First-principles data

Formula	Space group	Case	Functional	Remark	Specific surface energy [J/m2]
ordered Hf0.25Zr0.75(11-20) surface	P-6m2, no. 187	9.5 Å thick	RPBE	doubtful: it includes the strain energy of another functional's geometry	1.54
ordered PbS0.2Se0.4Te0.4(11-20) surface	R3m, no. 160	8.8 Å thick	PET-MAD-S 1.6 (machine-learned potential)	-	0.26